| compound | symmetry | case | functional | remark | result |
|---|---|---|---|---|---|
| MgMn<sub>6</sub>Ga<sub>6</sub> | P6/mmm | - | MACE-MPA-0 (machine-learned potential) | without LO-TO splitting | top zone-centre optical mode 245 1/cm |
| ZnSn3Te4 | Pm-3m | - | GGA-PBE | - | density 6.284 g/cm^3; average nearest-neighbor distance ⟨d<sub>NN</sub>⟩ 3.134 Å; cell length a 6.268 Å; mean bond length between the Zn site and its 6 nearest neighbours 3.134 Å |
| CdZnAsI | R3m | -3% biaxial strain in the (0001) plane, other dimensions held | GGA-PBEsol | without LO-TO splitting | top zone-centre optical mode 263 1/cm |
| In<sub>2</sub>GaAlN<sub>4</sub> | P-4m2 | - | LDA | - | cell volume per atom 12.7 Å^3/atom |